First-principles data

HfCoSi2 (hafnium cobalt silicide) (Pmmm, No. 47) by DFT-PBEsol → electronic density of states near the Fermi level (within about 0.2 eV) 0.558 states/eV per atom, average vF 4.245 10⁵ m/s
Ag3SeS2 (P4/mmm, No. 123) by DFT (LDA) → electronic density of states near the Fermi level (within about 0.2 eV) 0.614 states/eV per atom
LaCu2 intermetallic (P6/mmm, No. 191) by PBE+D3(BJ) → electronic density of states near the Fermi level (within about 0.2 eV) 0.630 states/eV per atom, average vF 5.226 10⁵ m/s
Mo3Re intermetallic (P4/mmm, No. 123) by LDA (VWN) → electronic density of states near the Fermi level (within about 0.2 eV) 0.852 states/eV per atom, average vF 5.257 10⁵ m/s